Computed values

| crystal | symmetry | case | measured | method | remark | result |
|---|---|---|---|---|---|---|
| AlSb | R-3m | at 6 GPa | - | GGA-PBEsol | - | mean density of states in a window of roughly ±0.2 eV centred on E_F 0.493 states/eV per atom; mean magnitude of the group velocity on the Fermi surface 14.37 10⁵ m/s |
| Mg2Pt4B | Cmmm | -3% biaxial strain in the (001) plane | - | r²SCAN | - | mean density of states in a window of roughly ±0.2 eV centred on E_F 0.282 states/eV per atom; strain energy 33.86 meV per atom; mean in-plane stress σ_∥ (positive = tensile) -12.88 GPa |
| YAgSn | P63mc, No. 186 | (0001) biaxial strain, ε = +1.2% | - | r²SCAN | - | mean density of states in a window of roughly ±0.2 eV centred on E_F 0.142 states/eV per atom; strain energy 3.898 meV per atom; mean in-plane stress σ_∥ (positive = tensile) 2.150 GPa |
| SiMnSe4 | C2/m, No. 12 | - | - | rVV10+SOC | - | mean density of states in a window of roughly ±0.2 eV centred on E_F 0.248 states/eV per atom; largest atomic spin magnetic moment 2.822 μB; largest orbital moment magnitude on any atom 0.036 μB |
| CoPt2Ni5 | I4/mmm, No. 139 | - | - | MS0 | - | mean density of states in a window of roughly ±0.2 eV centred on E_F 0.842 states/eV per atom; degree of spin polarisation around E_F -51.53 %; largest atomic spin magnetic moment 2.056 μB |
| Co4STe3 | P4mm, No. 99 | - | - | DFT-LDA | - | mean density of states in a window of roughly ±0.2 eV centred on E_F 1.098 states/eV per atom |
| OsCl2F6 | R-3 | - | - | DFT-LDA | doubtful: the average over energy may be far from the value at the Fermi level itself, and can even change the other way | mean density of states in a window of roughly ±0.2 eV centred on E_F 0.829 states/eV per atom |
| Lu4AsTe3 | Cmmm, No. 65 | pressure: 0.5 GPa | - | MS-B86bl | - | mean density of states in a window of roughly ±0.2 eV centred on E_F 0.381 states/eV per atom |
| Zr2Te | Cmcm | -1.5% biaxial strain in the (010) plane | - | GGA-PBEsol | - | mean density of states in a window of roughly ±0.2 eV centred on E_F 0.698 states/eV per atom; strain energy 5.524 meV per atom; mean in-plane stress σ_∥ (positive = tensile) -2.839 GPa |
| fcc nickel | - | under uniaxial strain of +1.5% in the [111] direction | unstrained Ni (fcc, Fm-3m): ordered moment 0.6 μB (for Ni, 0 K, neutron diffraction) | TPSS | - | mean density of states in a window of roughly ±0.2 eV centred on E_F 1.538 states/eV per atom; mean magnitude of the group velocity on the Fermi surface 2.929 10⁵ m/s; degree of spin polarisation around E_F -78.91 %; largest atomic spin magnetic moment 0.659 μB; strain energy 2.339 meV per atom; uniaxial normal stress (compression negative) 5.280 GPa |
| SnGeS3 | P-31m, No. 162 | - | - | DFT-LDA | - | mean density of states in a window of roughly ±0.2 eV centred on E_F 0.464 states/eV per atom |
| PdCuSn | P4/nmm, No. 129 | - | - | SOGGA | - | mean density of states in a window of roughly ±0.2 eV centred on E_F 0.426 states/eV per atom |
| WSi | P213, No. 198 | - | - | TPSS | - | mean density of states in a window of roughly ±0.2 eV centred on E_F 0.580 states/eV per atom |
| HfTiZr4Sn4 | P4/m, No. 83 | same cell size and shape as HfTiZr4Ga4 | - | HISS | - | mean density of states in a window of roughly ±0.2 eV centred on E_F 0.522 states/eV per atom |
| CoAgInBi | Pmn21, No. 31 | - | - | TM | - | mean density of states in a window of roughly ±0.2 eV centred on E_F 0.576 states/eV per atom |
| IrCo2PtSi4 | Pmmm, No. 47 | - | - | GGA-PBEsol | - | mean density of states in a window of roughly ±0.2 eV centred on E_F 0.577 states/eV per atom; degree of spin polarisation around E_F -6.04 %; largest atomic spin magnetic moment 0.457 μB |